Simulation summary

Σ57 (445)[1-10] symmetric tilt grain boundary in fcc Cu / r2SCAN meta-GGA (remark: a lower structure may exist) / shortest Cu-Cu distance: 2.36 Å
cuprite cuprous oxide / rev-vdW-DF2 / shortest Cu-Cu distance: 3.023 Å / shortest Cu-O distance: 1.851 Å